{"compound": "Ag2Sc2ZrS6", "space_group": "P-31m", "method": "r2SCAN", "electron density-of-states effective mass [m_e]": 1.5, "effective density of states in the conduction band at 300 K [per cm³]": 4.8e+19, "energy offset of the second conduction band from the first [eV]": 0.33, "hole effective mass mp* [m_e]": 0.58, "hole DOS effective mass [m_e]": 3.3, "effective density of states in the valence band at 300 K [per cm³]": 1.5e+20}
{"compound": "orthorhombic Cl4 H1 Rb1 Tl2", "space_group": "Fmm2", "method": "r2SCAN+rVV10", "electron density-of-states effective mass [m_e]": 0.75, "effective density of states in the conduction band at 300 K [per cm³]": 1.6e+19, "energy offset of the second conduction band from the first [eV]": 0.36, "hole effective mass mp* [m_e]": 0.52, "hole DOS effective mass [m_e]": 0.91, "effective density of states in the valence band at 300 K [per cm³]": 2.2e+19}
{"compound": "KSrNbSe4", "space_group": "P21/m", "method": "r2SCAN+rVV10", "electron density-of-states effective mass [m_e]": 1.5, "effective density of states in the conduction band at 300 K [per cm³]": 4.4e+19, "energy offset of the second conduction band from the first [eV]": 0.29, "hole effective mass mp* [m_e]": 1.0, "hole DOS effective mass [m_e]": 3.2, "effective density of states in the valence band at 300 K [per cm³]": 1.4e+20}
{"compound": "monoclinic Cs2 Hf1 Ho2 Te6", "space_group": "C2/m", "method": "r2SCAN+rVV10", "electron density-of-states effective mass [m_e]": 0.93, "effective density of states in the conduction band at 300 K [per cm³]": 2.2e+19, "energy offset of the second conduction band from the first [eV]": 0.23, "hole effective mass mp* [m_e]": 0.46, "hole DOS effective mass [m_e]": 1.2, "effective density of states in the valence band at 300 K [per cm³]": 3.2e+19}
{"compound": "tetragonal Br4 Cu1 Tl2", "space_group": "P4/mmm", "method": "r2SCAN+rVV10", "electron density-of-states effective mass [m_e]": 13, "effective density of states in the conduction band at 300 K [per cm³]": 1.2e+21, "CB1–CB2 separation within the CBM spin channel [eV]": 2.16, "hole effective mass mp* [m_e]": 0.74, "hole DOS effective mass [m_e]": 0.72, "effective density of states in the valence band at 300 K [per cm³]": 1.5e+19}
{"compound": "orthorhombic Fe1 Ga1 O4 Zn1", "space_group": "Imma", "method": "r2SCAN+U", "electron density-of-states effective mass [m_e]": 3.5, "effective density of states in the conduction band at 300 K [per cm³]": 1.6e+20, "CB1–CB2 separation within the CBM spin channel [eV]": 0.32, "hole effective mass mp* [m_e]": 2.2, "hole DOS effective mass [m_e]": 7.1, "effective density of states in the valence band at 300 K [per cm³]": 4.8e+20}
{"compound": "Rb3GdSi2O7", "space_group": "P63/mmc", "method": "r2SCAN", "electron density-of-states effective mass [m_e]": 0.41, "effective density of states in the conduction band at 300 K [per cm³]": 6.6e+18, "CB1–CB2 separation within the CBM spin channel [eV]": 0.40, "separation between the spin-up and spin-down conduction band minima [eV]": 0.03, "hole effective mass mp* [m_e]": 3.0, "hole DOS effective mass [m_e]": 4.3}
{"compound": "monoclinic Cr1 Na1 O6 Ti2", "space_group": "C2/c", "method": "r2SCAN+U", "electron density-of-states effective mass [m_e]": 9.4, "effective density of states in the conduction band at 300 K [per cm³]": 7.2e+20, "CB1–CB2 separation within the CBM spin channel [eV]": 0.00, "hole effective mass mp* [m_e]": 30, "hole DOS effective mass [m_e]": 20, "effective density of states in the valence band at 300 K [per cm³]": 2.2e+21}
{"compound": "tetragonal Br10 O1 Re2 Tl3", "space_group": "I4/mmm", "method": "r2SCAN+rVV10", "electron density-of-states effective mass [m_e]": 3.0, "effective density of states in the conduction band at 300 K [per cm³]": 1.3e+20, "CB1–CB2 separation within the CBM spin channel [eV]": 0.66, "hole effective mass mp* [m_e]": 2.6, "hole DOS effective mass [m_e]": 3.4, "effective density of states in the valence band at 300 K [per cm³]": 1.6e+20}
{"compound": "trigonal Br6 Ca1 La1 Rb1", "space_group": "P-31c", "method": "r2SCAN+rVV10", "electron density-of-states effective mass [m_e]": 44, "effective density of states in the conduction band at 300 K [per cm³]": 7.3e+21, "energy offset of the second conduction band from the first [eV]": 0.00, "hole effective mass mp* [m_e]": 4.9, "hole DOS effective mass [m_e]": 11, "effective density of states in the valence band at 300 K [per cm³]": 9.2e+20}
{"compound": "trigonal Au6 Cs1 Rb3 S5", "space_group": "P31m", "method": "r2SCAN+rVV10", "electron density-of-states effective mass [m_e]": 0.97, "effective density of states in the conduction band at 300 K [per cm³]": 2.4e+19, "energy offset of the second conduction band from the first [eV]": 0.52, "hole effective mass mp* [m_e]": 5.4, "hole DOS effective mass [m_e]": 9.7, "effective density of states in the valence band at 300 K [per cm³]": 7.5e+20}
{"compound": "BaMoF7", "space_group": "P21/c", "method": "r2SCAN+U", "electron density-of-states effective mass [m_e]": 26, "effective density of states in the conduction band at 300 K [per cm³]": 3.4e+21, "CB1–CB2 separation within the CBM spin channel [eV]": 0.00, "separation between the spin-up and spin-down conduction band minima [eV]": 0.55, "hole effective mass mp* [m_e]": 45, "hole DOS effective mass [m_e]": 14}